Calculated properties

Task: estimate the r2SCAN result for Au3Tm [Pmmn, no. 59].
Answer: shear elastic modulus 34.4 GPa, Young's modulus E 94.3 GPa, Poisson's ratio ν 0.37, density ρ 16.5 g/cm3, incompressibility K 121 GPa and universal anisotropic index 0.56

Q: What does r2SCAN give for La2YRh2 [P4/mbm]?
A: The real part ε_1 of the complex permittivity for 633 nm light is 2.7 and the ε_2 at 633 nm is 27.